Calculated properties

According to RPBE//rev-vdW-DF2, NH3 adsorbed on Mo(110) precovered with 1.1 PhMe per nm² (periodic surface cell of 1.75 square nanometres) (remark: the same calculation in rev-vdW-DF2 missed its lab check on clean surfaces) has an adsorption energy (negative if bound) of -0.46 eV.
According to optB88-vdW//rev-vdW-DF2, F-precovered Ru(0001) (11.8 F per nm²) with adsorbed (CH3)2NNH2 (periodic surface cell of 1.02 square nanometres) (remark: the same calculation in rev-vdW-DF2 missed its lab check on clean surfaces) has an adsorption energy (negative if bound) of -2.32 eV and a change in adsorption energy from the clean surface (positive if weaker) of -0.51 eV.
According to RPBE//rev-vdW-DF2, Ir(MeCp)(cod) adsorbed on Ir(111) precovered with 7.4 O per nm² (1.61 nm² cell, cod: 1,5-cyclooctadiene) (remark: the same calculation in rev-vdW-DF2 missed its lab check on clean surfaces; includes a transfer of charge that depends on the cell, and is probably overstated) has an adsorption energy (negative if bound) of 0.19 eV.
At the HSE06-D3//r²SCAN+rVV10 level, SiH3(NiPr2) on pristine cubic (bixbyite) In2O3(111) (adsorbed without dissociation, 0.56/nm²) (remark: not checked against measurements; at best metastable, as a reacted form is lower in r2SCAN+rVV10) shows an adsorption energy (negative if bound) of -1.38 eV.